First-principles data

Compound & Method & d$_{min}$ (film–substrate) [Å] & Interfacial dipole shift [eV] \\
\hline
Fd$\bar{3}$m ZrW$_2$ (110)/C2/m Al$_2$O$_3$ (100) & r2SCAN+rVV10 & 2.27 & 1.53 \\